DFT results

gas-phase dissociative electron attachment e⁻ + HfCpF3 → HfF3⁻ + Cp; r2SCAN-D4//ωB97X-D3(BJ) (remark: not checked against measurements); thermodynamic energy threshold E_thr at 0 K: 3.18 eV
the gas-phase dissociative electron attachment e⁻ + HfCp(OMe)3 → Hf(OMe)3⁻ + Cp; ωB97M-V//ωB97X-D3(BJ) (remark: not checked against measurements); thermodynamic energy threshold E_thr at 0 K: 3.89 eV
gas-phase dissociative electron attachment e⁻ + Al(dmae) → Al + dmae⁻, dmae: 2-dimethylaminoethoxo; PBE0-D3(BJ)//ωB97X-D3(BJ) (remark: not checked against measurements); thermodynamic energy threshold E_thr at 0 K: 3.45 eV
gas-phase dissociative ionization e⁻ + SnCpCl3 → SnCpCl2 + Cl⁺ + 2 e⁻; B2GP-PLYP-D3(BJ)//ωB97X-D3(BJ) (remark: not checked against measurements); thermodynamic energy threshold E_thr at 0 K: 16.47 eV
the gas-phase dissociative ionization e⁻ + MgCl(OH) → MgCl⁺ + OH + 2 e⁻; r2SCAN-D4//ωB97X-D3(BJ) (remark: not checked against measurements); thermodynamic energy threshold E_thr at 0 K: 12.23 eV
gas-phase dissociative ionization e⁻ + ZnHEt → ZnH⁺ + C2H5 + 2 e⁻; PBE0-D3(BJ)//ωB97X-D3(BJ) (remark: not checked against measurements); thermodynamic energy threshold E_thr at 0 K: 10.64 eV
the gas-phase ion-pair formation e⁻ + TiCl3(OEt) → TiCl2(OEt)⁺ + Cl⁻ + e⁻; r2SCAN-D4//ωB97X-D3(BJ) (remark: not checked against measurements); thermodynamic energy threshold E_thr at 0 K: 8.47 eV
the gas-phase dissociative electron attachment e⁻ + Pd(allyl) → Pd⁻ + allyl; r2SCAN-D4//ωB97X-D3(BJ) (remark: not checked against measurements); thermodynamic energy threshold E_thr at 0 K: 1.20 eV
the gas-phase ion-pair formation e⁻ + TeMe(NHMe) → Te(NHMe)⁺ + CH3⁻ + e⁻; ωB97M-V//ωB97X-D3(BJ) (remark: not checked against measurements; a ground state's spin is unsure; spin-contaminated); thermodynamic energy threshold E_thr at 0 K: 9.85 eV
gas-phase ion-pair formation e⁻ + W(NtBu)2(NMe2) → W(NtBu)(NMe2)⁻ + NtBu⁺ (rearranged) + e⁻; ωB97M-V//ωB97X-D3(BJ) (remark: not checked against measurements; a ground state's spin is unsure); thermodynamic energy threshold E_thr at 0 K: 10.57 eV
gas-phase dissociative electron attachment e⁻ + TiCp(NMe2)3 → Ti(NMe2)3 + Cp⁻; B2GP-PLYP-D3(BJ)//ωB97X-D3(BJ) (remark: not checked against measurements); thermodynamic energy threshold E_thr at 0 K: 1.92 eV
the gas-phase dissociative ionization e⁻ + HMe-amd → CH3NCCH3⁺ + NHMe + 2 e⁻, parent molecule: N,N'-dimethylacetamidine; r2SCAN-D4//ωB97X-D3(BJ); thermodynamic energy threshold E_thr at 0 K: 9.36 eV
gas-phase dissociative electron attachment e⁻ + Sn(tBu)(NMe2) → Sn(NMe2) + tBu⁻; PBE0-D3(BJ)//ωB97X-D3(BJ) (remark: not checked against measurements); thermodynamic energy threshold E_thr at 0 K: 2.01 eV
dipolar dissociation (DD) channel e⁻ + BeCl2 → Cl⁻ + [BeCl]⁺ + e⁻ (gas phase); B2GP-PLYP-D3(BJ)//ωB97X-D3(BJ) (remark: not checked against measurements); thermodynamic energy threshold E_thr at 0 K: 10.64 eV
dissociative ionization of gas-phase SiHFClI by electron impact to give SiFClI⁺ + H + 2e⁻; CCSD(T)//ωB97X-D3(BJ) (remark: not checked against measurements); thermodynamic energy threshold E_thr at 0 K: 11.67 eV
gas-phase dissociative ionization e⁻ + La(iPr-fmd)2 → La(iPr-fmd)⁺ (rearranged) + iPr-fmd + 2 e⁻, iPr-fmd: N,N'-diisopropylformamidinato; r2SCAN-D4//ωB97X-D3(BJ) (remark: not checked against measurements); thermodynamic energy threshold E_thr at 0 K: 8.98 eV
gas-phase dissociative electron attachment e⁻ + In(C5Me5)Me → InMe + C5Me5⁻; ωB97M-V//ωB97X-D3(BJ) (remark: not checked against measurements); thermodynamic energy threshold E_thr at 0 K: -0.33 eV
gas-phase dissociative ionization e⁻ + GeH2(OMe) → GeH2 + OCH3⁺ (rearranged) + 2 e⁻; CCSD(T)//ωB97X-D3(BJ) (remark: not checked against measurements); thermodynamic energy threshold E_thr at 0 K: 9.80 eV
the gas-phase dissociative ionization e⁻ + MoCl3Br2 → MoCl2Br2⁺ + Cl + 2 e⁻; B2GP-PLYP-D3(BJ)//ωB97X-D3(BJ) (remark: not checked against measurements); thermodynamic energy threshold E_thr at 0 K: 10.37 eV
gas-phase dissociative electron attachment e⁻ + BuPO3H2 → CH2CH2P(O)(OH)2⁻ (rearranged) + C2H5, parent molecule: butylphosphonic acid; CCSD(T)//ωB97X-D3(BJ) (remark: not checked against measurements); thermodynamic energy threshold E_thr at 0 K: 0.27 eV
gas-phase dissociative electron attachment e⁻ + PMe2(NCO) → PMe2 + NCO⁻; CCSD(T)//ωB97X-D3(BJ) (remark: not checked against measurements); thermodynamic energy threshold E_thr at 0 K: 0.31 eV
the gas-phase dissociative ionization e⁻ + WOCl → WO + Cl⁺ + 2 e⁻; B2GP-PLYP-D3(BJ)//ωB97X-D3(BJ) (remark: not checked against measurements; a ground state's spin is unsure); thermodynamic energy threshold E_thr at 0 K: 17.36 eV
gas-phase dissociative ionization e⁻ + SiEtF3 → SiEtF2 + F⁺ + 2 e⁻; CCSD(T)//ωB97X-D3(BJ) (remark: not checked against measurements); thermodynamic energy threshold E_thr at 0 K: 24.42 eV
gas-phase dissociative electron attachment e⁻ + Si(NEtMe)(OMe)3 → Si(OMe)3⁻ + NEtMe; PBE0-D3(BJ)//ωB97X-D3(BJ) (remark: not checked against measurements); thermodynamic energy threshold E_thr at 0 K: 2.83 eV